## Sc6SiSe3S2 [C2/m, #12]
DFT-HSE06 results
computed band gap: 0.00 eV